Calculated properties

r2SCAN predicts that the (101) facet of KSrPO₄ [Pnma, no. 62] (terminated by 2 O, with K beneath) has a surface energy γ of 0.65 J m-2.